Calculated properties

When Ba₂Zn₄Bi₃P (C222, No. 21) (+1.5% biaxial strain parallel to (001)) is calculated with PET-MAD-S 1.6 (machine-learned potential) (remark: doubtful: it relaxed to a cell whose proportions differ from the given one's by over 8%; without LO-TO splitting), the ω_max(Γ) is 206 cm^-1.